1. clean silicon (001) surface with a 2×1 reconstruction, reaction NH3(g) → NH2* + H* (dissociative adsorption) at neighbouring atoms of two dimers in one row (bare Ge and bare Ge), lateral cell area of 2.36 nm²: transition-state theory on rev-vdW-DF2//r2SCAN+rVV10 (remark: r2SCAN+rVV10 missed its lab check on barriers; a state with two lone dangling bonds may have a lower, spin-polarized form) log10 of the reaction rate per free site in s⁻¹ from the gas at 1 Torr and 400 °C 1.4, log10 of the reaction rate per free site in s⁻¹ from the gas at 1 Torr and 600 °C 1.6, log10 of the reaction rate per free site in s⁻¹ from the gas at 1 Torr and 800 °C 1.7, log10 of the reaction rate per free site in s⁻¹ from the gas at 1 Torr and 1000 °C 1.9
2. Si(100)-(2×1), with one H on each dimer atom, etch step (*Si)2(*SiH)SiH + HF(g) → (*Si)2SiHF + *SiH2 (HF breaking the Si-Si dimer bond), 1.18 nm² cell: transition-state theory on HSE06-D3(BJ)//r2SCAN+rVV10 (remark: r2SCAN+rVV10 missed its lab check on barriers) log10 of the reaction rate per free site (s⁻¹) from the gas at 1 Torr and 25 °C -20.1, log10 of the reaction rate per free site (s⁻¹) from the gas at 1 Torr and 250 °C -10.0, log10 of the reaction rate per free site (s⁻¹) from the gas at 1 Torr and 600 °C -4.5, log10 of the rate constant (s⁻¹) from the adsorbed state at 25 °C -13.7, log10 of the rate constant (s⁻¹) from the adsorbed state at 250 °C -2.6
3. α-cristobalite SiO2(101) with 4.9 Q3 silanols (single Si-OH) per nm², reaction O-MoCl4* + NH3 → O-MoCl3(NH2)* + HCl (co-reactant's ligand exchange; following O-H* + MoCl5 → O-MoCl4* + HCl; the grafted Mo is bonded to one O of the surface), lateral cell area of 1.63 nm²: transition-state theory on r2SCAN+rVV10 (remark: this method missed its lab check on barriers; the products lie above the transition state) log10 of the reaction rate per free site in s⁻¹ from the gas at 1 Torr and 400 °C 2.7, log10 of the rate constant in s⁻¹ from the adsorbed state at 100 °C -5.2, log10 of the rate constant in s⁻¹ from the adsorbed state at 200 °C -1.1, log10 of the rate constant in s⁻¹ from the adsorbed state at 300 °C 1.5, log10 of the rate constant in s⁻¹ from the adsorbed state at 400 °C 3.4
4. bare GaAs(001)-c(4×4) (β structure), reaction HCl(g) → Cl* + H* (dissociative adsorption) at the two atoms of one dimer (bare As and bare As), central dimer of the block, 1.28 nm² surface cell: transition-state theory on rev-vdW-DF2//r2SCAN+rVV10 (remark: r2SCAN+rVV10 missed its lab check on barriers) log10 of the reaction rate per free site in s⁻¹ from the gas at 1 Torr and 400 °C -1.7, log10 of the reaction rate per free site in s⁻¹ from the gas at 1 Torr and 550 °C -0.8, log10 of the reaction rate per free site in s⁻¹ from the gas at 1 Torr and 700 °C -0.1